Calculated properties

[HISS] an interstitial H2 molecule in amorphous In2O3 (remark: a learned potential made the glass; not checked against measurements): standard deviation of the lowest single-hop H2 migration barrier over void-adjacent sites in charge state 0 = 0.35 eV